Simulation summary

| crystal | space group | case | theory | result |
|---|---|---|---|---|
| SnZnSe | No. 156 | - | PBEsol | lowest Γ-point phonon frequency excluding acoustic modes (imaginary reported as negative) 58.36 cm-1 |
| AlTlLi₂Se₄ | No. 82 | -3% biaxial strain in the (001) plane, other dimensions held | PBEsol | lowest Γ-point phonon frequency excluding acoustic modes (imaginary reported as negative) 47.21 cm-1; ⟨ε∞⟩ 6.801; direction-averaged n(0) 2.608 |
| ZrSn2S5Se | P3m1 | - | HSE06+D3(BJ) | lowest Γ-point phonon frequency excluding acoustic modes (imaginary reported as negative) 26.67 cm-1 |
| GaTaTiC | No. 164 | +3% biaxial strain in the (0001) plane, other dimensions held | MACE-MPA-0 (machine-learned potential) | lowest Γ-point phonon frequency excluding acoustic modes (imaginary reported as negative) 71.77 cm-1 |